DFT results

formula, space group, case, functional, result
La2Ni4PtSb3, "P-4m2, #115", -, r²SCAN, lanthanum 5d occupation number per atom 2.3; occupied La 5d band centre relative to EF -2.66 eV; lanthanum 4f occupation number per atom 0.2; occupied La 4f band centre relative to EF -1.86 eV; nickel 3d occupation number per atom 8.9; occupied Ni 3d band centre relative to EF -1.72 eV
MnPdIrO6, P-31c, -, r²SCAN+U, principal EFG component Vzz at the Mn site 0.92 ×10²¹ V/m²; η of the EFG at Mn 0.00; absolute value of the nuclear quadrupole coupling constant of manganese 7.32 MHz; maximum manganese nuclear quadrupole resonance (NQR) frequency 2.20 MHz; principal EFG component Vzz at the O site -10.6 ×10²¹ V/m²; η of the EFG at O 0.36
Ca2RuP4, P21/c, -, r²SCAN, hole effective mass at 17° from the a axis 0.52 m_e; hole effective mass along b 0.77 m_e; m* of holes at 17° from the normal to (001) 1.2 m_e
YMg2Ir, "Pnma, #62", 193Ir Mössbauer resonance, r²SCAN, site-averaged isomer shift δIS (rel. to Ir metal) 1.81 mm/s